Computed values

compound & space group & system & theory & volume [Å³ per atom] \\
\hline
tetragonal TaPt$_{2}$Cu & #123 & - & PBEsol & 15 \\
monoclinic PbCdSn$_{4}$Se$_{6}$ & #10 & at a pressure of 6 GPa & PBEsol & 24 \\
monoclinic Sn$_{3}$Bi$_{2}$Se$_{3}$Te$_{3}$ & #12 & +1% equibiaxial strain in (010) & MACE-MPA-0 (machine-learned potential) & 32 \\
tetragonal Ti$_{2}$Rh$_{4}$Ni$_{2}$B & #139 & - & HSE06 & 12 \\